Calculated properties

Calculations on the BaO2 (001)/GdTaO4 (001) heterojunction with r2SCAN+rVV10 with HSE06 band edges (remark: 4f levels left out) yield a valence-band offset (BaO2 minus GdTaO4) of 1.34 eV and a conduction-band offset (BaO2 minus GdTaO4) of -0.408 eV.
Calculations on 1L-Sb2Te3/TiSe2 with r2SCAN+rVV10 with HSE06 band edges (remark: this method failed a lab check: a barrier's change between two contacts, against spectra) yield an E_c − E_F at the interface of 0.534 eV and an E_F − E_v at the interface of 0.200 eV.
With r2SCAN+rVV10, we obtain for MoTe2 on WTeSe an interface binding energy of 17.4 meV/Å², a d_interlayer of 3.70 Å and an interfacial dipole step ΔV of -0.0574 eV.
With r2SCAN+rVV10 with HSE06 band edges, we obtain for the orthorhombic BiVO4 (010)/Sb2Te2Se (0001) heterojunction a valence-band offset (BiVO4 minus Sb2Te2Se) of -3.10 eV and a conduction-band offset (BiVO4 minus Sb2Te2Se) of 0.248 eV.
Calculations on CdI2 on HfSeS with r2SCAN+rVV10 with HSE06 band edges yield a conduction-band offset (CdI2 minus HfSeS) of 1.18 eV.
Calculations on the TiSi2 (010) (Fddd)/InAs (110) interface with r2SCAN+rVV10 with HSE06 band edges (remark: this method failed a lab check: a barrier's change between two metals on one substrate) yield an E_c − E_F at the interface of -0.392 eV and an E_F − E_v at the interface of 0.683 eV.
Calculations on the Si0.6La0.4O1.31N0.33/4H-SiC interface with DFT (r2SCAN) (remark: a learned potential made the glass) yield a mass density of the insulator of 4.18 g/cm^3 and an electronic contribution to the insulator's dielectric constant of 3.26.
With r2SCAN+rVV10 with HSE06 band edges, we obtain for the ZrS3 (001)/cubic ZnS (110) heterojunction a valence-band offset (ZrS3 minus ZnS) of -0.769 eV and a conduction-band offset (ZrS3 minus ZnS) of -2.21 eV.
Calculations on monolayer α-In2Se3 (tetrahedral In down) on NiSi2(111) with r2SCAN+rVV10 yield a work of separation without relaxation of 0.287 J m⁻², an out-of-plane spacing between the 2D layer and the electrode of 3.21 Å, a work function Φ of the contact of 4.74 eV and a vacuum-level shift ΔE_vac upon sheet adsorption of 1.15 eV.
With r2SCAN+rVV10, we obtain for Li2CO3 (001) covered by Sb (0001) a vertical distance across the interface of 3.19 Å.
With r2SCAN+rVV10, we obtain for polar orthorhombic hafnia-structured ZrO2 (210) covered by RuAl (110) (remark: this method failed a lab check: a work of adhesion's change between two substrates) a work of separation of 1.48 J m⁻², a work of adhesion (lesser of the work of separation and twice the metal surface energy) of 1.48 J m⁻² and an equilibrium contact angle of 117 °.
With r2SCAN+rVV10 with HSE06 band edges, we obtain for the Ca2Ta2O7 (110)/BaSnO3 (110) heterojunction a valence-band offset (Ca2Ta2O7 minus BaSnO3) of 1.54 eV and a conduction-band offset (Ca2Ta2O7 minus BaSnO3) of 2.67 eV.
With r2SCAN+rVV10, we obtain for VB2 (10-11) on TiB2 (10-11) a work of separation of 6.19 J m⁻², a shortest distance across the interface of 1.74 Å and a contact potential difference Φ(VB2) − Φ(TiB2) of 0.0974 eV.
With r2SCAN+rVV10, we obtain for Cmcm MgTi2O5(001) on R-3c Al2O3(01-12), fit 2 a work of separation of 1.79 J m⁻², a shortest distance across the interface of 1.88 Å and an interface dipole barrier of -1.72 eV.
Calculations on SiGe (110) on NbRuSb (110) with r2SCAN+rVV10 yield a work of separation of 2.46 J m⁻² and a shortest distance across the interface of 2.47 Å.
Calculations on Ti (0001) on AlB2 (0001) with r2SCAN+rVV10 yield a work of separation of 7.30 J m⁻², a shortest distance across the interface of 2.39 Å and a contact potential difference Φ(Ti) − Φ(AlB2) of -1.49 eV.
With a dielectric-dependent hybrid+SOC, we obtain for β-Al0.5In0.25Ga1.25O3/β-Ga1.75Al0.25O3, pseudomorphic on β-AlIn0.5Ga0.5O3(−201) (remark: this method failed a lab check: barrier for holes) a valence-band offset (β-Al0.5In0.25Ga1.25O3 minus β-Ga1.75Al0.25O3) of 0.122 eV.
Calculations on TaC (100) on CoF2 (110) with r2SCAN+rVV10 yield a shortest distance across the interface of 2.14 Å and an interface dipole barrier of -1.51 eV.
With r2SCAN+rVV10 with HSE06 band edges, we obtain for the BaO (100)/Bi2O2Se (112) heterojunction a valence-band offset (BaO minus Bi2O2Se) of -0.858 eV and a conduction-band offset (BaO minus Bi2O2Se) of 1.42 eV.
Calculations on the monoclinic Al2O3 (100)/InSb (100) heterojunction with r2SCAN+rVV10 with HSE06 band edges yield a valence-band offset (Al2O3 minus InSb) of -4.32 eV and a conduction-band offset (Al2O3 minus InSb) of 2.23 eV.
Calculations on the Au (110)/AlGaAs2 (112) [zincblende (110)] interface, lattice match 2 with r2SCAN+rVV10 with HSE06 band edges (remark: this method failed a lab check: a barrier's change between two metals on one substrate) yield an E_c − E_F at the interface of 1.02 eV and an E_F − E_v at the interface of 0.727 eV.
With r2SCAN+rVV10, we obtain for Pd (100) on Ba3MgNb2O9 (01-11) a shortest distance across the interface of 2.14 Å and an interface dipole barrier of 0.680 eV.
With r2SCAN+rVV10, we obtain for P4/mmm TiAl(001) on F-43m InSb(110), fit 2 (remark: this method failed a lab check: work of separation) a work of separation of 2.47 J m⁻².
Calculations on the Rb3AuO (110)/AlN (11-20) heterojunction with r2SCAN+rVV10 with HSE06 band edges yield a valence-band offset (Rb3AuO minus AlN) of 4.03 eV and a conduction-band offset (Rb3AuO minus AlN) of -0.644 eV.